Simulation summary

Task: estimate the r2SCAN result for C2NTi3 (Immm).
Answer: computed band-gap energy 0.00 eV

Q: What does r2SCAN give for H at an interstitial site (H_i) in PtSc2 (Pnma)?
A: The binding energy for single-H insertion is 0.48 eV, the relaxation volume Ω_rel of an interstitial hydrogen atom is 0.9 Å³ and the change in total magnetization of the cell upon insertion of one H atom is 0.00 Bohr magnetons.

Task: estimate the r2SCAN result for CsMgSb (P4/nmm).
Answer: net magnetic moment μ 0.00 μB/atom

Q: What does r2SCAN+rVV10 give for Ca2F6Sr (P-6)?
A: The formation enthalpy is -4.25 eV per atom.